DFT results

With DFT (PBE), we obtain for Al3C2N3 (R3m) a density of 3.21 g/cm³, an energy above competing phases of 780 meV/atom and a cohesive energy of 5.48 eV/atom.